Simulation summary

Crystal, Space group, Case, Theory, Remark, Total magnetic moment per atom [μ_B/atom]
hexagonal ordered Ta0.5Nb0.5Co2, P-6m2, +1% (0001) biaxial strain, DFT-PBEsol, doubtful, 0.25